Q: What does r²SCAN give for RuRe2O6 in Pbcn (remark: the magnetic order is undecided)?
A: The total magnetic moment per atom is 0.06 μB per atom.

Task: estimate the r2SCAN+U+rVV10 result for FeOCl (iron oxychloride) in Pca2_1.
Answer: total magnetic moment per atom 0.00 μB per atom

Q: What does r2SCAN+U give for CoPd2ZrO6 in P2/m (remark: the magnetic order is undecided)?
A: The total magnetic moment per atom is 0.30 μB per atom.

Task: estimate the r²SCAN result for CoRhO3 in R3c.
Answer: total magnetic moment per atom 0.00 μB per atom

Task: estimate the r²SCAN result for NiAlGe2 in Cmmm.
Answer: total magnetic moment per atom 0.00 μB per atom

Task: estimate the PBEsol result for PdCu2Sb2 in P6_3/mmc.
Answer: total magnetic moment per atom 0.00 μB per atom

Task: estimate the r²SCAN result for AlMo3N5 in P4/nmm.
Answer: total magnetic moment per atom 0.00 μB per atom

Task: estimate the r²SCAN result for Sn3BN5 in P2/m.
Answer: total magnetic moment per atom 0.00 μB per atom

Task: estimate the r²SCAN result for La4Co5Ru in P-1.
Answer: total magnetic moment per atom 0.00 μB per atom

Q: What does r2SCAN+U give for Ni2WO6 in P-3?
A: The total magnetic moment per atom is 0.11 μB per atom.

Q: What does r²SCAN give for Cu5In3 in Pmm2?
A: The total magnetic moment per atom is 0.00 μB per atom.

Q: What does r2SCAN+rVV10 give for NbSe (niobium monoselenide) in Pmc2_1?
A: The total magnetic moment per atom is 0.00 μB per atom.